First-principles data

When In2Ga2NP2As (space group Pmm2) is calculated with DFT (LDA), the density of states within about 0.4 eV of the Fermi level is 0.046 states/eV per atom and the energy of mixing from In4NP2As and Ga4NP2As in the Pmm2 structure is 43.67 meV/atom.

We ran hybrid DFT (HSE06) on monoclinic InVO4 (space group C2/m) and found that its energy of formation is -2.11 eV per atom.

We ran G0W0+BSE on zinc-blende MgSe (space group F-43m) (+1.5% biaxial strain in the (111) plane) and found that its refractive index at 589 nm with excitons is 2.229. In the lab, unstrained MgSe (rock salt, Fm-3m) shows a refractive index of 2.44 (at 589 nm).

We ran MS-PBEl on Cd5S3SeTe (space group R3m) (remark: doubtful: the gap is so narrow that the bands may be inverted) and found that its hole mass (harmonic mean over directions) is 0.234 m_e.

When Pb2Hg4Se3S3 (space group P1) ((001) biaxial strain, ε = +2%) is calculated with evGW0@r2SCAN, the theoretical band gap is 2.14 eV.

We ran DFT (PBEsol) on GaB3As3Sb (space group Cm) and found that its energy of formation is 0.21 eV per atom.

When PtIn2 (space group Fm-3m) (+1.2% biaxial strain in the (111) plane) is calculated with DFT (PBEsol) (remark: without LO-TO splitting), the top optical phonon is 140 cm⁻¹.

When beta-Ag2CdI4 (space group I-42m) (+2.4% biaxial strain parallel to (100), zero out-of-plane strain) is calculated with HISS (remark: without LO-TO splitting), the top optical phonon is 139 cm⁻¹.

When Ti4Pt4In2BiSb (space group I-4) (+3% axial strain in the [110] direction) is calculated with DFT (r2SCAN) (remark: without LO-TO splitting), the top optical phonon is 254 cm⁻¹.

When HfNb2C2N (space group P3m1) is calculated with PET-OMat-S (machine-learned potential), the shear modulus (Hill average) is 156.5 GPa, the Young's modulus (Hill average) is 390.6 GPa, the elastic constant C11 is 456.2 GPa, the elastic constant C12 is 147.1 GPa, the elastic constant C13 is 170.2 GPa and the elastic constant C33 is 434.5 GPa.

When BAl6Sb6As (space group R3m) is calculated with hybrid DFT (HSE06), the volume is 26.8 Å³ per atom.

We ran DFT (r2SCAN) on ZrMoZn6 (space group P4/mmm) and found that its density is 7.791 g/cm³, its mean distance to the nearest neighbour is 2.735 Å, its lattice constant a is 3.958 Å, its lattice constant c is 7.883 Å and its mean distance from the Zn site to its 12 nearest neighbours is 2.796 Å.

When La2Ni8PtSi (space group Immm) is calculated with DFT (r2SCAN), the volume is 14.5 Å³ per atom.

We ran MACE-MPA-0 (machine-learned potential) on TiGaB (space group P-6m2) (-1% biaxial strain in the (0001) plane) and found that its volume is 12.2 Å³ per atom.

When Cs3KLi2P2 (space group Pm) (+1.12% shear strain between [001] and [010]) is calculated with DFT (PBEsol) (remark: doubtful), the static permittivity is 15.7.

We ran DFT (PBEsol) on ordered ZnS0.8Se0.2 (space group R3m) and found that its lowest optical phonon at the zone centre (negative if imaginary) is 43.07 cm⁻¹, its mean electronic relative permittivity is 6.356 and its long-wavelength refractive index (mean over directions) is 2.521.